Simulation summary

According to hybrid DFT (HSE06), Hf2Ti2Ni4Si3Ge (space group Cm) has a mean bond length at the Si site for 4-fold coordination of 2.447 Å and a mean bond length at the Ge site for 4-fold coordination of 2.446 Å.
According to DFT (PBEsol), LiAlSiGeO6 (space group P2) has a mean bond length at the Si site for 4-fold coordination of 1.624 Å and a mean bond length at the Ge site for 4-fold coordination of 1.734 Å.
According to hybrid DFT (HSE06), Sr4SiGeO8 (space group Pc) has a mean bond length at the Si site for 4-fold coordination of 1.640 Å and a mean bond length at the Ge site for 4-fold coordination of 1.750 Å.
At the DFT (r2SCAN) level, Pb2Si5Ge3O18 (space group Pm) shows a mean bond length at the Si site for 4-fold coordination of 1.683 Å and a mean bond length at the Ge site for 4-fold coordination of 1.746 Å.
At the DFT (r2SCAN) level, SnGePbSi5 (space group Cm) shows a mean bond length at the Si site for 4-fold coordination of 2.462 Å and a mean bond length at the Pb site for 4-fold coordination of 2.649 Å.
At the DFT (r2SCAN) level, Ag4SiGeS6 (space group P2_1) shows a mean bond length at the Si site for 4-fold coordination of 2.141 Å and a mean bond length at the Ge site for 4-fold coordination of 2.228 Å.
At the DFT (r2SCAN) level, Sr2Mn4SiGe3 (space group Amm2) shows a mean bond length at the Si site for 4-fold coordination of 2.538 Å.
At the DFT (r2SCAN) level, Sr2Mn4Si3Ge (space group Amm2) shows a mean bond length at the Si site for 4-fold coordination of 2.546 Å.
According to DFT (r2SCAN), SiGe3C4 (space group Cm) has a mean bond length at the Si site for 4-fold coordination of 1.910 Å and a mean bond length at the Ge site for 4-fold coordination of 1.971 Å.
According to DFT (r2SCAN), Cu4Zn2SiGeSe6Te2 (space group Pm) has a mean bond length at the Si site for 4-fold coordination of 2.379 Å and a mean bond length at the Ge site for 4-fold coordination of 2.464 Å.
At the hybrid DFT (HSE06) level, Ag4Hg2SiGeS8 (space group Pm) shows a mean bond length at the Si site for 4-fold coordination of 2.135 Å and a mean bond length at the Ge site for 4-fold coordination of 2.224 Å.
According to DFT (r2SCAN), Be4SiGe3P2Sb2As4 (space group P1) has a mean bond length at the Si site for 4-fold coordination of 2.410 Å.
According to hybrid DFT (HSE06), SiGeC2 (space group Cm) has a mean bond length at the Si site for 4-fold coordination of 1.893 Å and a mean bond length at the Ge site for 4-fold coordination of 1.965 Å.
At the DFT (r2SCAN) level, SiGe2 (space group C222_1) shows a mean bond length at the Si site for 4-fold coordination of 2.434 Å.
At the hybrid DFT (HSE06) level, SnSi (space group P2_1) shows a mean bond length at the Si site for 4-fold coordination of 2.553 Å and a mean bond length at the Sn site for 4-fold coordination of 2.701 Å.
According to DFT (PBEsol), PbSiGe16C2 (space group Pm) has a mean bond length at the Si site for 4-fold coordination of 2.379 Å and a mean bond length at the Pb site for 4-fold coordination of 2.647 Å.